## reaction H2* → 2 H* on Ru(0001) precovered with 2.5 chd per nm², 1.59 nm² cell, chd: 1,3-cyclohexadiene
harmonic transition-state theory on rev-vdW-DF2 results
remark: this method missed its lab check on clean surfaces' barriers
log10 of the backward rate constant in s⁻¹ (300 °C, per site at unit coverages): 7.0
log10 of the reaction probability per collision from the gas (300 °C, if the layer doesn't block it): -0.1

## the gas-phase dissociative ionization e⁻ + AlH(iPr) → Al(iPr) + H⁺ + 2 e⁻
PBE0-D3(BJ)//ωB97X-D3(BJ) results
remark: not checked against measurements
thermochemical threshold energy at 0 K: 15.68 eV

## the aqueous conversion of [Fe(HP2O7)(OH)(H2O)3]⁻ (octahedral, sextet, ligand bound by 2 phosphoryl O, protonated at phosphoryl O) to [Fe(P2O7)(H2O)4]⁻ (octahedral, sextet, ligand bound by 2 phosphoryl O), balanced by liquid water; ligand, in any protonation state: pyrophosphate
PBE0-D3(BJ)/SMD//B3LYP-D4 with no outer waters results
remark: not checked against measurements
standard Gibbs energy change at 25 °C: 3.4 kJ/mol

## gas-phase reaction TiH3 → TiH2 + H
a collision-limit estimate on CCSD(T)//PBE0-D3(BJ) results
remark: not checked against measurements
log10 of an upper bound on the high-pressure rate constant in s⁻¹ (200 °C): -12.6
log10 of an upper bound on the high-pressure rate constant in s⁻¹ (300 °C): -7.5
log10 of an upper bound on the high-pressure rate constant in s⁻¹ (400 °C): -4.0